First-principles data

optB88-vdW//r2SCAN+rVV10 gives the reaction MoCl5 → MoCl4* + Cl* on amorphous WO$_{3}$ slab with a surface OH density of 4.1 per nm², modeling the native oxide on tungsten (1.46 nm² cell) (remark: not checked against measurements; one patch of a glass that a learned potential made) a ΔE$_{r}$ for forming the adsorbed products from the non-interacting reactants of -1.10 eV. RPBE//rev-vdW-DF2 gives the surface reaction CoCl$_{2}$_ads + H_ads → CoCl_ads + HCl_ads on Si-terminated CoSi$_{2}$(111) (remark: this method puts whole depositions too far uphill) a reaction energy with each species adsorbed separately of 0.76 eV. optB88-vdW//rev-vdW-DF2 gives the reaction NH3* + I* → NH2* + HI* on Al/Ni-terminated NiAl(110) (remark: not checked against measurements) a reaction energy with each species adsorbed separately of 1.55 eV. optB88-vdW//r2SCAN+rVV10 predicts that the reaction imidazole → N2C3H3* + H* (by N-H scission) on bare Cu(111) (0.88 nm² cell) (remark: not checked against measurements) has a reaction energy from the separated reactants to the adsorbed products, with the surface annealed of -0.14 eV. r2SCAN+rVV10//rev-vdW-DF2 predicts that conversion of surface-bound cyclo[C(CH$_{2}$CH$_{2}$)CHCHCHCHCH] to cyclo[C(CHCH$_{2}$)CHCHCHCHCH] by O adatoms, with OH* as co-product, on Ru(10$\bar{1}$5) (remark: not checked against measurements) has a reaction energy with each species adsorbed separately of -0.39 eV. RPBE//r2SCAN+rVV10 predicts that the etch step (*Ge)2SiCl2 + HCl(g) → (*Ge)SiCl3 + *GeH (HCl breaking the Si-Ge back bond; once the site has reacted with 1 HCl) on Si0.5Ge0.5(100)-(2×1), with one Cl on each dimer atom (at the Si that starts bonded to Cl at 2.05, Cl at 2.07, Ge at 2.40 and Ge at 2.41 Å, whose 2.41 Å bond breaks, 1.22 nm² cell) (remark: not checked against measurements; includes the strain of a crowded layer; one random arrangement of the alloy; other bonds change too) has a reaction energy from separated reactants to product of 1.01 eV. RPBE//rev-vdW-DF2 predicts that the reaction Rh(Me-amd)(CO)2* + O* → Rh(CO)2* + CH3NC(CH3)(O)NCH3* on Rh(111) (Me-amd: N,N'-dimethylacetamidinate) (remark: this method puts whole depositions too far uphill) has a reaction energy with each species adsorbed separately of 1.00 eV. RPBE//rev-vdW-DF2 predicts that AlBrCl(ads) → AlBr(ads) + Cl(ads) on Al-terminated γ-TiAl(110) (remark: this method puts whole depositions too far uphill) has a reaction energy with each species adsorbed separately of 0.22 eV.